{"formula": "LaGeSbO₆", "sg": "#149", "xc": "r2SCAN", "density [g/cm³]": 5.97, "energy above competing phases [meV/atom]": -37, "cohesive energy [eV/atom]": 5.41}
{"formula": "Hf₂AlSi₂", "sg": "#127", "xc": "r2SCAN", "density [g/cm³]": 8.80, "energy above competing phases [meV/atom]": 115, "cohesive energy [eV/atom]": 5.70, "states at Fermi level [per eV per atom]": 0.62}
{"formula": "Ti₃Sn", "sg": "#221", "case": "non-spin-polarized", "xc": "r²SCAN+rVV10", "density [g/cm³]": 6.13, "cohesive energy [eV/atom]": 4.87, "states at Fermi level [per eV per atom]": 1.01, "experiment": "Ti3Sn (P63/mmc): density 6 g/cm³"}
{"formula": "Bi₂MgTe₄", "sg": "#166", "xc": "r2SCAN", "density [g/cm³]": 6.70, "energy above competing phases [meV/atom]": 21, "cohesive energy [eV/atom]": 2.66}
{"formula": "WC-type niobium nitride", "sg": "#187", "xc": "r2SCAN", "density [g/cm³]": 8.17, "energy above competing phases [meV/atom]": 7, "cohesive energy [eV/atom]": 6.93, "states at Fermi level [per eV per atom]": 0.08, "experiment": "NbN (NaCl type, Fm-3m): cohesive energy 7.49 eV per atom; NbN (fcc, Fm-3m): density 8.47 g/cm³"}
{"formula": "SrMg₄Pd", "sg": "#51", "xc": "revTPSS", "density [g/cm³]": 3.27, "states at Fermi level [per eV per atom]": 0.55}
{"formula": "AgSn₂As₃", "sg": "#9", "xc": "r²SCAN+rVV10", "density [g/cm³]": 5.77, "energy above competing phases [meV/atom]": 39, "cohesive energy [eV/atom]": 3.24, "states at Fermi level [per eV per atom]": 0.02}
{"formula": "Er₂GaAl₃", "sg": "#166", "xc": "r2SCAN", "density [g/cm³]": 6.95, "energy above competing phases [meV/atom]": 17, "states at Fermi level [per eV per atom]": 0.53}
{"formula": "sulvanite copper niobium sulfide", "sg": "#215", "xc": "r2SCAN", "density [g/cm³]": 4.15, "energy above competing phases [meV/atom]": -60, "cohesive energy [eV/atom]": 4.45}
{"formula": "Y4Zr3O12", "sg": "P-1", "xc": "r2SCAN", "density [g/cm³]": 5.41, "energy above competing phases [meV/atom]": -13, "cohesive energy [eV/atom]": 7.40}
{"formula": "Ag₂HgF₅", "sg": "#15", "xc": "r2SCAN", "density [g/cm³]": 7.05, "energy above competing phases [meV/atom]": 29, "cohesive energy [eV/atom]": 2.69, "states at Fermi level [per eV per atom]": 0.11}
{"formula": "MgCr₂S₄ (magnesium thiochromite)", "sg": "#12", "xc": "r2SCAN", "density [g/cm³]": 3.43, "energy above competing phases [meV/atom]": 20, "cohesive energy [eV/atom]": 4.15}
{"formula": "AgCuCdSiTe4", "sg": "I-4", "xc": "r2SCAN", "density [g/cm³]": 5.75, "energy above competing phases [meV/atom]": 10, "cohesive energy [eV/atom]": 2.92}
{"formula": "Mg₃Al₉O₁₅N", "sg": "#6", "xc": "r2SCAN", "density [g/cm³]": 3.61, "energy above competing phases [meV/atom]": 13, "cohesive energy [eV/atom]": 6.17}
{"formula": "h-yttrium indium oxide", "xc": "r²SCAN+rVV10", "density [g/cm³]": 6.02, "energy above competing phases [meV/atom]": 4, "cohesive energy [eV/atom]": 6.02}
{"formula": "Bi3Se2Br", "sg": "I4/mmm", "case": "no spin", "xc": "r²SCAN+rVV10", "density [g/cm³]": 7.78, "cohesive energy [eV/atom]": 2.46, "states at Fermi level [per eV per atom]": 0.645}